Calculated properties

| crystal | symmetry | functional | formation energy [eV per atom] |
|---|---|---|---|
| Pt14CrNb | P-1 | SevenNet-0 (machine-learned potential) | -0.26 |